Calculated properties

Within r2SCAN+rVV10, orthorhombic CuRb<sub>2</sub>CsO<sub>2</sub> (Pnnm, orthorhombic) is found to have a calculated smallest direct gap of 1.85 eV.
Within r2SCAN meta-GGA, tetragonal BeCo<sub>3</sub>U<sub>2</sub>Si<sub>4</sub> (P-4m2, tetragonal) is found to have a ρλ along the worst axis of 82.6 ×10⁻¹⁶ Ω m².
α-Bi2O3 (P21/c) was studied in r2SCAN shifted to the HSE06 gap + spin-orbit coupling, where its long-wavelength index of refraction equals 2.45, its optical permittivity ε<sub>opt</sub> equals 6.00, its real refractive index (589 nm) equals 2.60, its static electronic birefringence equals 0.138, its birefringence Δn at 589 nm equals 0.161 and its Abbe value equals 12. As measured, it has a refractive index of 2.48 (at 580 nm).
Within r2SCAN+rVV10, tetragonal GaLa<sub>8</sub>Sb<sub>5</sub> (I-4, tetragonal) is found to have an average volume per atom of 32.0 Å³/atom.
Within r2SCAN meta-GGA, triclinic Ni<sub>4</sub>Mn<sub>2</sub>Zr<sub>3</sub> (P-1, triclinic) is found to have a d<sub>NN</sub>(Mn–Ni) of 2.47 Å, a d<sub>NN</sub>(Zr–Ni) of 2.87 Å and a d<sub>NN</sub>(Zr–Mn) of 2.89 Å.
Within r2SCAN meta-GGA, tetragonal In<sub>6</sub>RhCa (P4/mmm, tetragonal) is found to have a modulus of elasticity in shear of 22.3 GPa, an E-modulus of 59.5 GPa, a Poisson's coefficient ν of 0.33, a density of 6.92 g cm⁻³, an inverse volume compressibility of 59.8 GPa and an elastic anisotropy index Aᵁ of 0.08.
orthorhombic Hf<sub>2</sub>SeS<sub>2</sub> (Immm, orthorhombic) was studied in HSE06 hybrid DFT, where its calculated band gap E<sub>g</sub> equals 0.00 eV.
TlSbCl4 (P21/c) was studied in r2SCAN+rVV10, where its Cl 3p electron count per atom (filled states) equals 5.4 and its VBM-referenced center of mass of the occupied Cl 3p partial DOS equals -2.04 eV.